SevenNet-l3i5 (machine-learned potential) gives PdV₄(100) (No. 69) (6.1 Å thick) a surface energy σ of 2.36 J/m².

In experiments on Bi4Te2S (joséite-B, R-3m), the density is 8.44 g/cm³. r²SCAN+D3(BJ) predicts that Bi4Te2S (C2/m) has a lattice constant a of 7.513 angstrom, a length of lattice vector b of 4.343 angstrom, a unit cell dimension c of 14.26 angstrom, a mass per unit volume of 8.145 g/cm^3, a nearest-neighbor distance averaged over all atoms of 3.024 angstrom and an average distance from Te to its 3 nearest neighbors of 3.051 angstrom.

HSE06 predicts that Ca₆FeN₅ (No. 193) has a density of electronic states g(E) within roughly 0.4 eV on either side of the Fermi level of 0.168 states/eV per atom, a spin polarization P close to the Fermi level of 100 % and a largest on-site spin moment of 2.570 μ_B.

MACE-MPA-0 (machine-learned potential) predicts that Cs2Rb2TeSSe4 (Cm) has a speed of sound (shear waves, polycrystal) of 1.082 km/s and a Debye temperature from elastic constants of 105.8 K.